Calculated properties

formula, space group, case, theory, remark, effective mass of electrons [mₑ]
MgCd3Te2Se2, Cmm2, -, PBEsol+D3(BJ), -, 0.10
Ge2Bi2Se5, Cm, -, r2SCAN meta-GGA, -, 0.17
monoclinic SnGeS₂Se₂, No. 11, "nanosheet, 3-layer stack", EV93, doubtful, 0.34
tetragonal LiCdHgGaTe₄, No. 82, -, TASK, -, 0.18
rhombohedral CdZn₃Se₂Te₂, No. 160, -, r2SCAN meta-GGA, -, 0.11
MgPb3SnS5, R3m, -, SCAN, -, 0.28
InAlS2, Ima2, -, HISS, -, 0.35
monoclinic TaGaOCl₄, No. 5, "nanosheet, layer number N = 1", HISS+SOC, -, 0.74
monoclinic CdAl₄SbAsP₂Se, No. 6, -, EV93, doubtful, 0.38
orthorhombic GaAl₄P₄As, No. 44, -, TASK, doubtful, 0.33
tetragonal Li₂AgPSe₄, No. 121, -, rMGGAC, -, 0.62
AgZnGaTe3, Cm, -, mTASK, -, 0.12
monoclinic BiInTeS₂, No. 6, -, HSE06+D3(BJ), -, 0.27
monoclinic AlGaSe₃, No. 9, -, r2SCAN meta-GGA, doubtful, 0.28
rhombohedral BeZn₃SeS₃, No. 160, -, r2SCAN meta-GGA, -, 0.26
As2Se3, P-3m1, "sheet, 1 layer", GLLB-SC, -, 0.12
triclinic Y₃CuO₆, No. 2, -, r2SCAN meta-GGA, -, 2.02
cubic Rb₂MgCdF₆, No. 225, -, BEEF-vdW, -, 0.56
orthorhombic Bi₃InSe₆, No. 36, -, r2SCAN+D3(BJ)-ATM, doubtful, 0.31
orthorhombic PbO (lead(II) oxide), No. 62, -, BEEF-vdW, doubtful, 0.30
Ag2CdSiS4, Pmn21, -, DFT-LDA, -, 0.18
orthorhombic Sc₅AlN₆, No. 65, -, r2SCAN meta-GGA, -, 0.26
rhombohedral Bi₂SSe₂, No. 160, -, HSE06+D3, -, 0.19
triclinic Cs₂Ti₂Te₃Se, No. 1, -, GGA-PBEsol, doubtful: the gap is so narrow that the bands may be inverted, 1.62
BaAl3GaO7, P63, -, GGA-PBEsol, -, 0.39
monoclinic Al₆P₅As, No. 5, -, r2SCAN meta-GGA, -, 0.31
Mg4HgSeTe4, Imm2, -, MS1, -, 0.22
rhombohedral MgCdSn₂O₆, No. 146, -, r2SCAN meta-GGA, -, 0.26
monoclinic Ba₂BiNbO₆, No. 12, -, r2SCAN+rVV10, -, 0.53
Zn8N4HF3, C222, -, r2SCAN meta-GGA, -, 0.33
orthorhombic SrCa₃Ge₂, No. 26, -, r2SCAN meta-GGA, -, 0.26
monoclinic Zn₃SiGe₂P₆, No. 5, -, optB86b-vdW, -, 0.19